First-principles data

With DFT (r2SCAN), we obtain for PbSnO$_{3}$ (lead metastannate) [Fd-3m, No. 227] a L* value of 47, a CIELAB red-green coordinate a* of -2, a b* coordinate in CIELAB colour space of -2 and a metric chroma C*$_{ab}$ of 2.
Calculations on KAgO$_{2}$ [Pmmm, No. 47] with DFT (r2SCAN) yield an energy separation between the two highest valence bands of 0.94 eV.
Calculations on CaEuCu$_{2}$Sb$_{2}$ [P-3m1, No. 164] with DFT (r2SCAN) yield an average interband dielectric loss factor ε″ over the 800–2500 nm band of 4.5.
Calculations on antimony-121 Mössbauer spectra of Pd$_{3}$InSb$_{2}$ [Cmcm, No. 63] with DFT (r2SCAN) yield a δ$_{IS}$ (Sb, rel. to InSb) of 0.07 mm/s, an electric quadrupole interaction parameter eQV_zz for antimony of -0.98 mm/s, a V$_{zz}$ at the Sb nucleus of 2.24 ×10²¹ V/m² and a η of the EFG at Sb of 0.73.